Within DFT-LDA, a (11-20)-oriented ScAlO3 surface (R3c, No. 161) (7.5 Å film) is found to have a mean nearest-neighbor separation of 1.882 Å, a distance between the top and bottom atomic planes of the slab of 6.582 Å and a shortest interatomic distance of 1.792 Å.
Neutral antimony on the tellurium site (Sb_Te) (next to 3 In, 2 Sb and 1 Te) in InSbTe3 (P-1, No. 2) (30-atom cell) was studied in GGA-PBE, where its average outward displacement of the defect's nearest neighbors equals -0.074 Å and its largest host-atom relaxation distance equals 0.185 Å.